First-principles data

* clean NiSi(010) (Pnma setting, b the shortest axis), C atom (in C2H5; bonded to 3 H and C) of reacted AlEt3 (split into C4H10Al (on Ni) and C2H5 (on Si)), coverage 0.89 per nm²: r²SCAN ΔSCF on r²SCAN+rVV10 geometries (remark: its lab check passed, but had no case like this; the thin slab distorts; the surface is metastable, as it has a lower form; other products may be lower) binding energy E_b of the carbon 1s level with respect to the Fermi energy after calibration to one experimental line 284.40 eV
* 0.25 ML O(fcc)/Ir(111)-(2×2), C atom (bonded to 2 H, C and Ga; one of 3 alike) of intact adsorbed GaEt3, coverage 0.98 per nm²: r²SCAN ΔSCF on r²SCAN+rVV10 geometries (remark: its lab check passed, but had no case like this; at best metastable, as a reacted form is lower) binding energy E_b of the carbon 1s level with respect to the Fermi energy after calibration to one experimental line 282.78 eV
* hydroxylated monoclinic HfO2(-111), with 2.3 terminal OH and 2.3 bridging OH per nm², C atom (in C11H13Hf; bonded to H, 2 C and Hf; one of 10 alike) of the adsorbed product of the step O-H* + HfCp2Me2 → O-Hf(C5H5)2Me* + CH4, coverage 0.76 per nm²: HSE06 ΔSCF on r²SCAN+rVV10 geometries (remark: its lab check passed, but had no case like this; the product may have lower forms) BE(C 1s) relative to E_vac of the surface prior to adsorption (single-line experimental calibration) 289.73 eV
* bare RuAl(110), C atom (in CH3; bonded to 3 H, and to 2 Ru and Al of the surface) of reacted SiMe3(OMe) (split into C3H9OSi (on Al and Ru) and CH3 (on Al and Ru)), coverage 1.00 per nm²: r²SCAN ΔSCF on r²SCAN+rVV10 geometries (remark: its lab check passed, but had no case like this; other products may be lower) binding energy E_b of the carbon 1s level with respect to the Fermi energy after calibration to one experimental line 284.17 eV
* surface of dried amorphous SiO2, with exposed Si atoms under strain and 1.4 free OH per square nanometre, C atom (bonded to 3 H and C; 0.9 Å above the adsorbate-free surface's top heavy atom) of intact adsorbed iPrOH, coverage 0.69 per nm²: r²SCAN ΔSCF on r²SCAN+rVV10 geometries (remark: its lab check passed, but had no case like this; one small patch, and a learned potential made the glass; the surface is metastable, as it has a lower form; at best metastable, as a reacted form is lower) BE(C 1s) relative to E_vac of the surface prior to adsorption (single-line experimental calibration) 291.24 eV
* β-Si3N4(0001) with 6.0 NH2 and 6.0 NH per nm², C atom (in C4H13N2Si; bonded to 3 H and N; one of 4 alike) of the adsorbed product of the step N-H* + SiH(NMe2)3 → N-SiH(NMe2)2* + HNMe2, coverage 0.67 per nm²: PBEsol ΔSCF on r²SCAN+rVV10 geometries (remark: its lab check passed, but had no case like this; the product may have lower forms) BE(C 1s) relative to E_vac of the surface prior to adsorption (single-line experimental calibration) 290.19 eV
* gaseous trimethoxy(methyl)silane (SiMe(OMe)3), C atom (bonded to 3 H and O; one of 3 alike), isolated molecule: PBEsol ΔSCF on r²SCAN+rVV10 geometries E_B(C 1s) (E_vac = 0, calibrated to one experimental line) 292.14 eV, C 1s CLS relative to C coordinated to 4 H in an isolated CH4 molecule 1.30 eV
* gaseous tris(dimethylamino)phosphine (P(NMe2)3), C atom (bonded to 3 H and N; one of 6 alike), isolated molecule: r²SCAN ΔSCF on r²SCAN+rVV10 geometries E_B(C 1s) (E_vac = 0, calibrated to one experimental line) 291.01 eV, C 1s CLS relative to C coordinated to 4 H in an isolated CH4 molecule 0.17 eV, C 1s XPS shift due to initial-state effects, relative to C with 4 bonded H neighbors in CH4 vapor 1.04 eV, C 1s final-state shift (screening part only) vs. C bonded to 4 H in CH4(g) -0.87 eV
* bare α-Al2O3 (0001) substrate, C atom (in CH3Zn; bonded to 3 H and Zn) of reacted ZnMe2 (split into CH3Zn (on O) and CH3 (on Al)), coverage 0.73 per nm²: HSE06 ΔSCF on r²SCAN+rVV10 geometries (remark: its lab check passed, but had no case like this; other products may be lower) BE(C 1s) relative to E_vac of the surface prior to adsorption (single-line experimental calibration) 287.98 eV
* clean W(110) surface, C atom (in C5O5W; bonded to O and W; one of 3 alike) of reacted W(CO)6 (split into C5O5W (on W) and CO (on W)), coverage 0.88 per nm²: PBEsol ΔSCF on r²SCAN+rVV10 geometries (remark: its lab check passed, but had no case like this; other products may be lower) binding energy E_b of the carbon 1s level with respect to the Fermi energy after calibration to one experimental line 285.98 eV
* gaseous trimethylphosphine (PMe3), C atom (bonded to 3 H and P; one of 3 alike), isolated molecule: r²SCAN ΔSCF on r²SCAN+rVV10 geometries E_B(C 1s) (E_vac = 0, calibrated to one experimental line) 290.29 eV, C 1s CLS relative to C coordinated to 4 H in an isolated CH4 molecule -0.55 eV, C 1s XPS shift due to initial-state effects, relative to C with 4 bonded H neighbors in CH4 vapor 0.40 eV, C 1s final-state shift (screening part only) vs. C bonded to 4 H in CH4(g) -0.95 eV
* Ru(0001), with a full layer of H in fcc hollows, C atom (bonded to 3 H and C; one of 2 alike) of intact adsorbed 3-hexyne, coverage 0.99 per nm²: RPBE ΔSCF on r²SCAN+rVV10 geometries (remark: its lab check passed, but had no case like this; at best metastable, as a reacted form is lower; a bond of the surface opens) binding energy E_b of the carbon 1s level with respect to the Fermi energy after calibration to one experimental line 284.64 eV